HSE06 hybrid DFT gives a defect pair of substitutional Ge on the Ga site and substitutional Li on the Ga site (Ge_{Ga}–Li_{Ga}) in wurtzite gallium nitride [P63mc] (charge 0, spin 1/2, about Cs symmetry, nucleus: Ga with 4 N at 1.94 to 1.96 Å, 4.36 Å from the atom with the most spin, mean of 2 alike) (remark: the isotropic part lacks core polarization) a gallium-69 contact hyperfine constant of -6.21 MHz and a b(⁶⁹Ga) (axial hf term, A∥ = a + 2b) of 0.82 MHz.